First-principles data

PBEsol run on ruthenium [P6₃/mmc], S adatom on the (0001) surface, hcp-hollow adsorption of S at the close-packed B ledge (triangular riser), binding to 1 Ru in the edge row and 2 in the terrace, line density 1/(8.1 Å), unreconstructed (011̄9) vicinal face, terraces of mean width 10.5 Å bounded alternately by A and B ledges finished: vertical position with respect to the bulk-terminated step edge (positive upward) = 1.62 Å, in-plane offset Δx from the unrelaxed step edge in the step-down direction = -1.52 Å, shortest sulfur-ruthenium distance = 2.30 Å